Compound	Symmetry	Case	Theory	Remark	A_iso(¹⁰³Rh) [MHz]	Anisotropic ¹⁰³Rh hyperfine constant b (A∥ = a + 2b) [MHz]
4H-SiC	P63mc	Rh on Si's site, 4H polytype, charge -2, spin 3/2, on the hexagonal site of Si, about C3v symmetry, nucleus: Rh with 4 C at 2.07 to 2.09 Å, part of the defect and with the most spin	DD-PBE0 on HSE06 geometries	transition-metal guests' couplings missed their lab check; the orbital term is left out, and may be large	18.0	0.45